DFT results

Compound  Symmetry  Functional  Result
LiNbS₂  R3m  hybrid DFT (HSE06)  calculated least direct gap 1.87 eV
LiSc(CN₂)₂  P2/m  hybrid DFT (HSE06)  calculated least direct gap 3.18 eV
Ba₂IrH₅  I4mm  hybrid DFT (HSE06)  calculated least direct gap 0.79 eV
ZnWN2  P63mc  hybrid DFT (HSE06)  calculated least direct gap 1.90 eV; density 10.97 g/cm³; energy above competing phases 4 meV/atom
MgZn₅O₆  P3m1  hybrid DFT (HSE06)  calculated least direct gap 2.77 eV
LaBiSb2O8  C2  hybrid DFT (HSE06)  calculated least direct gap 4.60 eV
KMgBr₂Cl  Cmcm  hybrid DFT (HSE06)  calculated least direct gap 5.46 eV
CsB(OH)₄·2H₂O  P4̄2₁c  hybrid DFT (HSE06)  calculated least direct gap 6.98 eV